Calculated properties

amorphous SiO2 film surface with an areal OH density of 4.1/nm², reaction O-[C2H6ClSi]* + MoO2Cl2 → O-MoOCl2(O[C2H6ClSi])* at a full inhibitor layer of dichlorodimethylsilane (bound by SiMe2Cl2 + H* → SiC2H6Cl* + HCl; 2.8 per nm²), less one molecule per cell,, 1.45 nm² supercell by r²SCAN+rVV10 (remark: an unconfirmed saddle; one patch of a glass that a learned potential made; the slab has a lower form) => reacting Si-O distance at the transition state (shorter of two) 1.84 Å, reacting Si-O distance at the transition state (longer of two) 1.98 Å, reacting Mo-O distance at the transition state 2.18 Å